First-principles data

r²SCAN gives Ti12IrIn3 (P4/mmm) a Ti 3d electron count per atom (filled states) of 2.9, a titanium 3d band centre (filled states only, Fermi level at zero) of -1.50 eV, an Ir 5d electron count per atom (filled states) of 7.9, an iridium 5d band centre (filled states only, Fermi level at zero) of -3.54 eV, an In 5s electron count per atom (filled states) of 1.2 and an indium 5s band centre (filled states only, Fermi level at zero) of -6.37 eV. r2SCAN+rVV10 gives Sr5Pd2Bi5 (C2/m) a Pd 4d electron count per atom (filled states) of 9.6, a palladium 4d band centre (filled states only, Fermi level at zero) of -2.49 eV, a Bi 6s electron count per atom (filled states) of 1.8, a bismuth 6s band centre (filled states only, Fermi level at zero) of -10.60 eV, a Bi 6p electron count per atom (filled states) of 4.2 and a bismuth 6p band centre (filled states only, Fermi level at zero) of -2.04 eV. r²SCAN gives Ba5Au4In (P4/mmm) a Ba 5p electron count per atom (filled states) of 6.0, a barium 5p band centre (filled states only, Fermi level at zero) of -14.27 eV, an Au 5d electron count per atom (filled states) of 9.9, a gold 5d band centre (filled states only, Fermi level at zero) of -4.53 eV, an In 5s electron count per atom (filled states) of 1.7 and an indium 5s band centre (filled states only, Fermi level at zero) of -4.94 eV. r2SCAN+rVV10 predicts that TlAgSr2I6 (R3) has a Tl 6s electron count per atom (filled states) of 2.0, a Tl 6s-band center vs. VBM (occupied states) of -4.10 eV, a Tl 6p electron count per atom (filled states) of 1.0, an Ag 4d electron count per atom (filled states) of 10, an Ag 4d-band center vs. VBM (occupied states) of -2.65 eV and an I 5p electron count per atom (filled states) of 5.6. r²SCAN gives ZrTi2PdN (P4/mmm) a N 2p electron count per atom (filled states) of 4.1 and a nitrogen 2p band centre (filled states only, Fermi level at zero) of -5.36 eV. r²SCAN predicts that CeCrP2N6 (C2/c) has a P 3p electron count per atom (filled states) of 1.3, a phosphorus 3p band centre (filled states only, Fermi level at zero) of -6.64 eV, a N 2p electron count per atom (filled states) of 4.2 and a nitrogen 2p band centre (filled states only, Fermi level at zero) of -3.58 eV. r²SCAN gives SrPd2GaSn (P4/nmm) a Sn 5s electron count per atom (filled states) of 1.5, a tin 5s band centre (filled states only, Fermi level at zero) of -7.60 eV, a Sn 5p electron count per atom (filled states) of 3.0 and a tin 5p band centre (filled states only, Fermi level at zero) of -2.69 eV. r²SCAN gives ScHf3Zr3 (P63/m) a Sc 3d electron count per atom (filled states) of 1.8, a scandium 3d band centre (filled states only, Fermi level at zero) of -1.24 eV, a Hf 5d electron count per atom (filled states) of 3.0, a hafnium 5d band centre (filled states only, Fermi level at zero) of -1.57 eV, a Zr 4d electron count per atom (filled states) of 3.1 and a zirconium 4d band centre (filled states only, Fermi level at zero) of -1.39 eV. r2SCAN+U predicts that Fe5Si3O12 (Cc) has a Fe 3d electron count per atom (filled states) of 5.9, a Fe 3d-band center vs. VBM (occupied states) of -4.57 eV, a Si 3p electron count per atom (filled states) of 0.9, a Si 3p-band center vs. VBM (occupied states) of -5.63 eV, an O 2p electron count per atom (filled states) of 5.2 and an O 2p-band center vs. VBM (occupied states) of -4.12 eV. r2SCAN+rVV10 predicts that K2NaOI (P4/mmm) has a K 3p electron count per atom (filled states) of 6.0, a K 3p-band center vs. VBM (occupied states) of -13.64 eV, an O 2p electron count per atom (filled states) of 5.4, an O 2p-band center vs. VBM (occupied states) of -0.47 eV, an I 5p electron count per atom (filled states) of 5.6 and an I 5p-band center vs. VBM (occupied states) of -3.43 eV. r2SCAN+rVV10 gives Na2Ag2NpTe4 (C2/m) an Ag 4d electron count per atom (filled states) of 9.9, an Ag 4d-band center vs. VBM (occupied states) of -4.33 eV, a Np 6d electron count per atom (filled states) of 2.4, a Np 5f electron count per atom (filled states) of 4.1, a Np 5f-band center vs. VBM (occupied states) of -1.30 eV and a Te 5s electron count per atom (filled states) of 1.8. r²SCAN gives Pd5AuAl (P4/mmm) a Pd 4d electron count per atom (filled states) of 9.4, a palladium 4d band centre (filled states only, Fermi level at zero) of -2.40 eV, an Au 5d electron count per atom (filled states) of 9.7, a gold 5d band centre (filled states only, Fermi level at zero) of -4.07 eV, an Al 3p electron count per atom (filled states) of 1.8 and an aluminum 3p band centre (filled states only, Fermi level at zero) of -3.52 eV.